Computed values

crystal, system, functional, remark, reaction energy (from the separated reactants to the adsorbed products) [eV]
amorphous HfO2 with 6.7 OH per nm², "reaction Hf(NMe2)4 → HfC8H24N4(H)* (in which the surface's O-H bond parts, with what it took from the surface in brackets; Hf(NMe2)4 = tetrakis(dimethylamido)hafnium) at a full inhibitor layer of imidazole (bound by imidazole + OH* → C3H3N2* + H2O; 3.3 per nm²), 1.19 nm² cell", HSE06-D3(BJ)//r2SCAN+rVV10, not checked against measurements; one patch of a glass that a learned potential made, -1.97